DFT results

Crystal  Symmetry  Method  Result
γ-ZrNiH$_{3}$  -  r2SCAN meta-GGA  magnetization M 0.0 μB per atom
tetragonal Ba1 P2 Sn2  P4$_{2}$mc, no. 105  r²SCAN+rVV10  incompressibility 43 GPa
orthorhombic Ge2 Hf1 Mn1  Pbam, no. 55  r2SCAN meta-GGA  formation energy E$_{f}$ of the most favorable swap defect between two different elements 1.82 eV
tetragonal Bi1 Ge1 Pd5  P4/mmm, no. 123  r2SCAN meta-GGA  modulus of rigidity 39 GPa; Young's modulus 107 GPa